formula  symmetry  system  functional  remark  result  experimental value
RbCuC2  P4/mmm  (1 1 0)-oriented surface, 9.5 Å thin film  DFT (r2SCAN)  -  IP 4.43 eV  -
Mo2C  P-31m  -  HSEsol  -  average DOS within approximately ±0.4 eV of the Fermi level 0.500 states/eV per atom  -
BaSnS3  Pnma  (0 1 0)-oriented surface, 7.9 Å thin film  hybrid DFT (HSE06)  -  computed minimum direct energy gap 2.435 eV  -
ordered Mg0.4Cd0.6S0.8Se0.2  Imm2  substitutional P impurity at the S site (site 2 of 4), 1 out of 20  SevenNet-0 (machine-learned potential)  -  energy of substitution 1.64 eV  -
BaO3  Aea2  -  DFT (LDA)  doubtful: it includes the strain energy of another functional's geometry  formation energy per atom -1.64 eV per atom  -
Hf2MnIr  P4/mmm  substitutional Ni impurity at the Ir site, 1 out of 8  r2SCAN+rVV10  -  energy of substitution 1.26 eV  -
LaMnOTe2  C2/m  substitutional I impurity at the Te site (3-fold site), 1 out of 12  DFT (PBEsol)  not the ground state; doubtful: the average over energy may be far from the value at the Fermi level itself, and can even change the other way  electron spin polarization in an energy window around E_F 2.80 %  -
RhAl2Cu2  P4/m  -  DFT (r2SCAN)  -  computed E_gap 0.00 eV  -
Y3Ni2Zn  P4/mmm  -  PET-OMat-S (machine-learned potential)  -  lowest ω_opt(Γ) (< 0 if imaginary) 55.40 1/cm  -
ordered In0.5Al0.5P0.5Sb0.5  R3m  neutral vacant P site (next to 3 Al and 1 In), periodic cell with 32 atoms  DFT (r2SCAN)  doubtful: the moment doesn't fit the electron count, so bands are partly filled on this k-mesh  total spin moment m_s of the cell 0.774 μ_B; maximum local spin moment 0.118 μ_B  -
Rb2FeF5  P4/mmm  -  DFT (PBEsol)  not the ground state  maximum local spin moment 4.143 μ_B  Rb2FeF5 (Pnma): ordered moment 3.4 μB (for Fe, extrapolated to low temperature, non-collinear, neutron diffraction)
YRh4Ge2  P42/mnm  -  PET-OMAD-S (machine-learned potential)  without LO-TO splitting  top zone-centre optical mode 281 1/cm  -
ordered Ba0.5Sr1.5Zn  P4mm  (1 1 0)-oriented surface, 8.3 Å thin film  HISS  -  computed E_gap 0.00 eV  -
YScO3  Pnma  substitutional La impurity at the Sc site, 12.5% La-doped  hybrid DFT (HSE06)  -  lattice parameter a 5.739 Å; cell parameter along the b axis 8.096 Å; unit cell dimension c 5.453 Å; average distance from the dopant site to its 6 nearest neighbors 2.322 Å; relative change in volume per atom 3.860 %  -
TaWMo14  P4/mmm  neutral Ta-on-Mo antisite (site 5 of 5), 32-atom cell, from the pure elements  PET-MAD-S 1.6 (machine-learned potential)  -  defect formation energy -0.31 eV  -
ordered Hf0.25Zr0.5Ti0.25Si2  Amm2  neutral Hf-on-Zr antisite defect, 36-atom supercell, referenced to the pure elements  PET-OMat-S (machine-learned potential)  -  defect formation energy 0.28 eV  -
Hf6CN5  Cmmm  -  DFT (PBEsol)  -  mean atomic volume 11.5 Å^3/atom  -
Zr2VS4Te2  Cm  sheet, 1 layer  HSE06+D3(BJ)  -  net spin moment 0.20 μB/atom  -
Pd2AgCuIn  R3m  (11-20)-oriented surface, 8.7 Å thin film  DFT (PBEsol)  doubtful: the cells may differ in a second way, such as a distortion that only some of them made, so their differences needn't come from the stated change  surface formation energy 0.76 J/m2  -
Ru2Si  C2/m  -  DFT (r2SCAN)  -  lattice parameter a 10.11 Å; cell parameter along the b axis 2.833 Å; unit cell dimension c 5.633 Å; theoretical density 9.844 g/cc; average nearest-neighbor distance ⟨d_NN⟩ 2.409 Å; β (conventional cell) 105.7 °  Ru2Si (orthorhombic, Pnma): density 9.75 g/cm³
ordered AgIn0.5Ga0.5Te2  I-42m  (1 0 0)-oriented surface, 15.7 Å thin film  DFT (PBEsol)  -  IP 4.55 eV  -
AgZn2AlO4  I-42m  substitutional N impurity at the O site, 1 out of 20  DFT (r2SCAN)  -  lattice parameter a 4.813 Å; unit cell dimension c 8.376 Å; average distance from the dopant site to its 3 nearest neighbors 1.923 Å; relative change in volume per atom 0.092 %  -
ordered Sr0.5Ca0.5SeS  Pnc2  -  mBEEF  -  hole conductivity effective mass (directional harmonic mean) 0.525 mₑ; mixing enthalpy with respect to P4/nbm SrCaSe4 and P4/nbm SrCaS4 13.15 meV atom⁻¹  -
Ti4TaRu  C2/m  -  DFT (LDA)  doubtful: it includes the strain energy of another functional's geometry  formation energy per atom -0.23 eV per atom  -
Fe4Pt3Pd  P4/mmm  -  r2SCAN+rVV10  -  average DOS within approximately ±0.4 eV of the Fermi level 0.619 states/eV per atom; electron spin polarization in an energy window around E_F -57.33 %; maximum local spin moment 3.285 μ_B  -
RbCuH2  Fd-3m  -  MACE-MPA-0 (machine-learned potential)  -  mean atomic volume 15.5 Å^3/atom  -
W3Ru  Pm-3n  substitutional vanadium impurity at the W site, 1 out of 24  DFT (r2SCAN)  -  average DOS within approximately ±0.4 eV of the Fermi level 0.906 states/eV per atom  -
LaInO3  P21/m  neutral vacant La site, periodic cell with 30 atoms  HISS  doubtful  computed width of the largest electronic gap close to E_F 2.205 eV  -
ordered In0.2Al0.8P0.8Sb0.2  Imm2  -  GW (G₀W₀@r2SCAN)  -  computed E_gap 0.91 eV  -
LiScPdGe  F-43m  substitutional Lu impurity at the Sc site, 12.5% Lu-doped  hybrid DFT (HSE06)  -  computed width of the largest electronic gap close to E_F 0.761 eV; computed E_LUMO − E_HOMO 0.761 eV  -
VAlO3  P21/m  (100) surface, 9.8 Å film  hybrid DFT (HSE06)  not the ground state  average nearest-neighbor distance ⟨d_NN⟩ 1.817 Å; separation of the film's two opposite outermost atomic planes 9.025 Å; shortest interatomic distance d_min 1.723 Å  -
BaWO4  C2/c  Zn substituting for W, 1 in 4  DFT (PBEsol)  -  total spin moment m_s of the cell 4 μ_B; maximum local spin moment 0.762 μ_B  -